Simulation summary

[HSE06 hybrid DFT] potassium manganese hydride (K2MnH6) (Fm-3m, no. 225): calculated largest Eg near the Fermi energy = 4.287 eV, calculated energy separation between the highest filled and lowest empty states = 4.287 eV, maximum site-projected spin moment = 2.671 μ_B